Simulation summary

1. Zn_1 on Ta(110): r2SCAN+rVV10 adatom–Ta bond length (shortest) at the most stable site 2.65 angstrom, height above the topmost atom of the clean surface at the most stable adsorption site 1.99 angstrom, net Bader charge at the lowest-energy adsorption site -0.23 e, absolute value of the Hirshfeld-projected spin moment on the adatom, most stable site 0.00 Bohr magnetons